Ta<sub>8</sub>Pd, (100) surface slab, about 10 Å thick, with Nb for the outermost Ta; r2SCAN; work function 3.61 eV
Sc<sub>6</sub>SiSe<sub>5</sub>, (010) surface slab, about 12 Å thick ({110} on the underlying cubic axes); PBEsol; work function 3.14 eV
Y<sub>3</sub>RhAl<sub>3</sub>Sn<sub>2</sub>(10-10) slab (P-62m), 6.2 Å film; PBEsol; work function 3.64 eV
MgZr<sub>3</sub>N<sub>4</sub>(100) slab (I4/mmm), 6.8 Å film; HSE06 (remark: doubtful); work function 2.02 eV
Sc<sub>3</sub>Se<sub>2</sub>S<sub>2</sub>(001) slab (C2/m), 12.8 Å film; PBEsol; work function 4.43 eV
Sr<sub>2</sub>Ag(101) slab (I4/mcm), 10.5 Å film; HSE12s; work function 2.58 eV
RuPtZnAl (F-43m), (110) surface, 12.7 Å film; r2SCAN; work function 4.83 eV
TiIrZn2 (P21/m), (100) surface, 9.9 Å film; rVV10; work function 4.67 eV
Sn<sub>5</sub>Se<sub>5</sub>S(010) slab (C2/m), 8.7 Å film; PBEsol; work function 4.72 eV
IrRh2Zn (I4/mmm), (100) surface, 3.8 Å film; PBEsol; work function 5.03 eV
TiNb (Pm-3m), (110) surface, 18.2 Å film; PBEsol; work function 4.61 eV
Pd2In (Pnma), (001) surface, 12.4 Å film; PBEsol; work function 4.41 eV